Simulation summary

K3MoF7 (Cm) by r2SCAN+U → electrons per atom (filled shells, K 3p) 6.0, band centre from the valence band top (filled shells, K 3p) -11.73 eV, electrons per atom (filled shells, Mo 4d) 3.4, band centre from the valence band top (filled shells, Mo 4d) -3.55 eV, electrons per atom (filled shells, F 2p) 5.7, band centre from the valence band top (filled shells, F 2p) -3.63 eV
Sr2MgRh (R3m) by r2SCAN+rVV10 → electrons per atom (filled shells, Rh 4d) 9.1, band centre from the Fermi level (filled shells, Rh 4d) -1.75 eV